Computed values

According to transition-state theory on r2SCAN+rVV10, the reaction O-H* + Hf(NMe2)4 → O-Hf(NMe2)3* + HNMe2 (Hf(NMe2)4 = tetrakis(dimethylamido)hafnium) at a full inhibitor layer of ethanol (bound by EtOH + OH* → C2H5O* + H2O; 5.7 per nm²), less one molecule per cell, on wurtzite CoO(0001) with 5.7 bridging OH per nm² (a model of cobalt's native oxide) (1.40 nm² cell, gas at 10 Pa) (remark: not checked against measurements; with estimated vibrations) has a log10 of net reaction events per site per second at 150 °C, disregarding competing reactions of -16.1, a log10 of net reaction events per site per second at 250 °C, disregarding competing reactions of -14.0 and a log10 of net reaction events per site per second at 350 °C, disregarding competing reactions of -12.6.